We ran r2SCAN shifted to the HSE06 gap on Li2ScNpO6 in R3 and found that its refractive index perpendicular to the c axis at 589 nm is 2.27 and its refractive index n$_c$ at 589 nm is 2.28.
When CsNaHgSe$_2$ in Cmme is calculated with r2SCAN+rVV10 shifted to the HSE06 gap, the index of refraction along a at a wavelength of 589 nm is 2.13, the refractive index for 589 nm light polarised parallel to the b-axis is 2.44 and the refractive index n$_c$ at 589 nm is 2.35.
When Gd$_2$HgO$_4$ in C2/m is calculated with r2SCAN shifted to the HSE06 gap, the refractive index for 589 nm light polarised parallel to the b-axis is 2.09, the principal refractive index at 589 nm (56° from a) is 2.11 and the refractive index (589 nm, 24° from c) is 2.24.
We ran r2SCAN+U shifted to the HSE06 gap on Mn3OF6 in P1 and found that its refractive index (589 nm, 55° from c) is 1.92, its principal refractive index at 589 nm (30° from a) is 2.15 and its n(589 nm) at 33° from the b axis is 2.34.
When Cu$_2$MnTiS$_4$ in I-42m is calculated with r2SCAN shifted to the HSE06 gap, the refractive index perpendicular to the c axis at 589 nm is 3.64 and the refractive index n$_c$ at 589 nm is 4.00.
When Fr$_4$HfS$_4$ in I-42m is calculated with r2SCAN+rVV10 shifted to the HSE06 gap, the refractive index perpendicular to the c axis at 589 nm is 2.04 and the refractive index n$_c$ at 589 nm is 2.05.
We ran r2SCAN shifted to the HSE06 gap on Mg2AlSbO6 in R3 and found that its refractive index perpendicular to the c axis at 589 nm is 1.82 and its refractive index n$_c$ at 589 nm is 1.81.
We ran r2SCAN shifted to the HSE06 gap on CsRu(PO$_4$)$_2$ in P-3 and found that its refractive index perpendicular to the c axis at 589 nm is 2.48 and its refractive index n$_c$ at 589 nm is 2.27.
When Ba2GeF8 in C2/m is calculated with r2SCAN shifted to the HSE06 gap, the principal refractive index at 589 nm (8° from a) is 1.50, the refractive index for 589 nm light polarised parallel to the b-axis is 1.51 and the refractive index (589 nm, nearly ⊥ ab plane) is 1.52.
When FrNa2P in Pmmn is calculated with r2SCAN+rVV10 shifted to the HSE06 gap, the index of refraction along a at a wavelength of 589 nm is 2.83, the refractive index for 589 nm light polarised parallel to the b-axis is 2.78 and the refractive index n$_c$ at 589 nm is 3.26.
We ran r2SCAN+U shifted to the HSE06 gap on CsFe2P5O16 in Pc and found that its principal refractive index at 589 nm (23° from a) is 1.66, its refractive index (589 nm, 45° from c) is 1.66 and its refractive index for 589 nm light polarised parallel to the b-axis is 1.68.
We ran r2SCAN+rVV10 shifted to the HSE06 gap on CsMgPuS3 in Cmcm and found that its index of refraction along a at a wavelength of 589 nm is 2.13, its refractive index for 589 nm light polarised parallel to the b-axis is 1.97 and its refractive index n$_c$ at 589 nm is 2.07.
When CaLaGa$_3$S$_7$ in P2$_1$ is calculated with r2SCAN shifted to the HSE06 gap, the refractive index for 589 nm light polarised parallel to the b-axis is 2.34, the refractive index (589 nm, 9° from c) is 2.35 and the index of refraction at 589 nm approximately perpendicular to the bc-plane is 2.42.
We ran r2SCAN shifted to the HSE06 gap on Rb2K2OsO4 in C2/m and found that its principal refractive index at 589 nm (30° from a) is 1.79, its refractive index (589 nm, 52° from c) is 2.00 and its n(589 nm) at 29° from the b axis is 2.02.
We ran r2SCAN shifted to the HSE06 gap on GdCmV$_2$O$_8$ in I-4m2 and found that its refractive index perpendicular to the c axis at 589 nm is 2.04 and its refractive index n$_c$ at 589 nm is 2.20.
We ran r2SCAN+rVV10 shifted to the HSE06 gap on BaAs in Immm and found that its index of refraction along a at a wavelength of 589 nm is 2.70, its refractive index for 589 nm light polarised parallel to the b-axis is 3.34 and its refractive index n$_c$ at 589 nm is 2.99.
We ran r2SCAN shifted to the HSE06 gap on Ba$_2$SrTc$_2$N$_6$ in C2/m and found that its refractive index (589 nm, 9° from c) is 2.25, its refractive index for 589 nm light polarised parallel to the b-axis is 2.64 and its index of refraction at 589 nm approximately perpendicular to the bc-plane is 2.65.
When Ca$_2$Y$_3$Si$_3$O$_{13}$ in P6$_3$/m is calculated with r2SCAN shifted to the HSE06 gap, the refractive index perpendicular to the c axis at 589 nm is 1.90 and the refractive index n$_c$ at 589 nm is 1.80.
We ran r2SCAN+U+rVV10 shifted to the HSE06 gap on Rb2CrCl4 in Cmce and found that its index of refraction along a at a wavelength of 589 nm is 1.68, its refractive index for 589 nm light polarised parallel to the b-axis is 1.98 and its refractive index n$_c$ at 589 nm is 1.98.
When huntite-type samarium ferroborate is calculated with r2SCAN+U shifted to the HSE06 gap, the refractive index perpendicular to the c axis at 589 nm is 2.01 and the refractive index n$_c$ at 589 nm is 1.92.
We ran r2SCAN+rVV10 shifted to the HSE06 gap on Tl$_2$CeYS$_4$ in P2/m and found that its index of refraction along a at a wavelength of 589 nm is 2.48, its refractive index for 589 nm light polarised parallel to the b-axis is 2.48 and its index of refraction at 589 nm for light polarized perpendicular to the ab-plane is 2.51.
We ran r2SCAN+rVV10 shifted to the HSE06 gap on C$_4$H$_5$LiO$_2$ in C2/c and found that its principal refractive index at 589 nm (27° from a) is 1.50, its refractive index for 589 nm light polarised parallel to the b-axis is 1.65 and its refractive index (589 nm, 41° from c) is 1.84.
We ran r2SCAN+rVV10 shifted to the HSE06 gap on TaP$_2$NCl$_{12}$ in C2/c and found that its RI (589 nm, ⊥ bc plane) is 1.89, its refractive index for 589 nm light polarised parallel to the b-axis is 1.91 and its refractive index n$_c$ at 589 nm is 1.91.
We ran r2SCAN shifted to the HSE06 gap on Tl3NbO4 in Imm2 and found that its index of refraction along a at a wavelength of 589 nm is 2.29, its refractive index for 589 nm light polarised parallel to the b-axis is 2.30 and its refractive index n$_c$ at 589 nm is 2.27.
We ran r2SCAN shifted to the HSE06 gap on CaTaSbO6 in P-31c and found that its refractive index perpendicular to the c axis at 589 nm is 1.99 and its refractive index n$_c$ at 589 nm is 1.85.
We ran r2SCAN+U shifted to the HSE06 gap on Sr2NbMoO6 in C2/m and found that its RI (589 nm, ⊥ bc plane) is 2.76, its n(589 nm) at 40° from the b axis is 2.79 and its refractive index (589 nm, 40° from c) is 2.90.
When (HCl)(HI) in Cm is calculated with r2SCAN+rVV10 shifted to the HSE06 gap, the refractive index for 589 nm light polarised parallel to the b-axis is 1.63, the refractive index (589 nm, 17° from c) is 1.79 and the principal refractive index at 589 nm (17° from a) is 1.83.
We ran r2SCAN+rVV10 shifted to the HSE06 gap on Na3BiNp2Se6 in C2/m and found that its refractive index (589 nm, nearly ⊥ ab plane) is 2.55, its refractive index for 589 nm light polarised parallel to the b-axis is 2.80 and its principal refractive index at 589 nm (4° from a) is 3.01.
When tungsten difluoride dioxide in Cc is calculated with r2SCAN+rVV10 shifted to the HSE06 gap, the RI (589 nm, ⊥ bc plane) is 1.84, the refractive index for 589 nm light polarised parallel to the b-axis is 2.11 and the refractive index n$_c$ at 589 nm is 2.12.
When CuF in I41/amd is calculated with r2SCAN shifted to the HSE06 gap, the refractive index perpendicular to the c axis at 589 nm is 2.22 and the refractive index n$_c$ at 589 nm is 2.21.
When antimony(III) fluoride in Imm2 is calculated with r2SCAN+rVV10 shifted to the HSE06 gap, the index of refraction along a at a wavelength of 589 nm is 1.76, the refractive index for 589 nm light polarised parallel to the b-axis is 1.73 and the refractive index n$_c$ at 589 nm is 1.64. Experimentally, SbF3 (Ama2) has a refractive index of 1.574 (at 589 nm, least principal value).
We ran r2SCAN shifted to the HSE06 gap with spin–orbit coupling on FrRbAt$_2$ in R-3m and found that its refractive index perpendicular to the c axis at 589 nm is 1.87 and its refractive index n$_c$ at 589 nm is 1.88.